{"formula": "SiHCl3 on NiSi(111) (Ni/Si termination) precovered by N,N′-diisopropylacetamidinate at 1.3 per nm²", "case": "1.54 nm² cell, iPr-amd: N,N'-diisopropylacetamidinate", "xc": "rev-vdW-DF2", "remark": "this method missed its lab check on clean surfaces", "E_ads (negative if bound) [eV]": -0.48}
{"formula": "HI adsorbed on Si-terminated NiSi2(111) with 15.6 × 10¹⁴ atoms/cm² of predeposited Si", "case": "A = 1.15 nm²", "xc": "r²SCAN+rVV10//rev-vdW-DF2", "remark": "the same calculation in rev-vdW-DF2 missed its lab check on clean surfaces; an adsorbed state may be short-lived", "E_ads (negative if bound) [eV]": -0.24, "coverage-induced change in adsorption energy from the clean surface (positive if weaker) [eV]": 0.03}